Computed values

HSE06+rVV10 on r2SCAN+rVV10 geometries run on one Li atom on free-standing monolayer 1H-MoS2 with one S vacancy in the upper face (remark: the same calculation in r2SCAN+rVV10 missed its lab check) finished: binding strength at the deepest site, measured from the isolated atom (positive if bound) = 2.89 eV, ETS (through-sheet penetration, free atom = 0) = 1.80 eV, energy at the most stable site relative to an adatom on the pristine sheet = -0.97 eV, energy at the through-sheet saddle point with respect to an adatom on the defect-free sheet = 3.72 eV
r2SCAN-D4//ωB97X-D3(BJ) run on gas-phase dissociative electron attachment e⁻ + BF3(NHMe2) → BF2(NHMe2) + F⁻ (remark: not checked against measurements) finished: thermochemical threshold at 0 K = 3.90 eV
transition-state theory on rev-vdW-DF2//r2SCAN+rVV10 run on clean (111) surface of copper, reaction triazole → C2H2N3* + H* (by C-H scission; triazole = 1,2,4-triazole), 0.88 nm² cell, gas at 10 Pa (remark: this method missed its lab check on sticking probabilities; assumes that the H is carried off; with estimated vibrations) finished: log10 of the net rate per site in s⁻¹ at 150 °C, ignoring competing reactions = -4.1, log10 of the net rate per site in s⁻¹ at 250 °C, ignoring competing reactions = -3.3, log10 of the net rate per site in s⁻¹ at 350 °C, ignoring competing reactions = -2.7, log10 of the net rate per site in s⁻¹ at 450 °C, ignoring competing reactions = -2.3
ωB97M-V/SMD//B3LYP-D4 with no outer waters run on aqueous [HfCl5(H2O)]⁻, octahedral, singlet finished: energy of the highest occupied molecular orbital = -9.930 eV, ε_LUMO (orbital may be diffuse) = 0.548 eV, Gibbs energy of solvation in a continuum solvent = -228.6 kJ mol⁻¹, dipole moment relative to the centre of mass = 8.24 D
GGA-PBEsol run on Ta in Im-3m, step along [1-11] on the (110) surface, unreconstructed, one layer high (remark: not checked against measurements; not resolved from the numerical error) finished: step-step interaction coefficient A (energy per unit length A/w², terrace width w) = 440 meV Å
transition-state theory with Eckart tunneling on ωB97M-V//ωB97X-D3(BJ) run on bimolecular gas-phase abstraction step O + SiHCl3 → SiCl3 + OH finished: log10 rate constant (cm3 molecule-1 s-1, 100 °C, high-P limit) = -12.4, log10 rate constant (cm3 molecule-1 s-1, 200 °C, high-P limit) = -12.2, log10 rate constant (cm3 molecule-1 s-1, 300 °C, high-P limit) = -12.0, log10 rate constant (cm3 molecule-1 s-1, 400 °C, high-P limit) = -11.9
PBEsol ΔSCF on r2SCAN+rVV10 geometries run on β-Si3N4(0001) with 6.0 Cl and 6.0 NH per nm², surface N atom (bonded to H and 2 Si; 1.9 Å below the surface's top heavy atom; one of 9 alike) (remark: its lab check passed, but had no case like this) finished: N 1s binding energy (referenced to the vacuum level, calibrated to one measured line) = 403.15 eV, EB(N 1s) − EB(substrate N 1s) = 0.42 eV
RPBE on r2SCAN+rVV10 geometries run on InSe monolayer, free-standing, with one top-side Se point vacancy and one Al atom (remark: the same calculation in r2SCAN+rVV10 missed its lab check) finished: ETS (through-sheet penetration, free atom = 0) = -0.67 eV, energy at the through-sheet saddle point with respect to an adatom on the defect-free sheet = 0.24 eV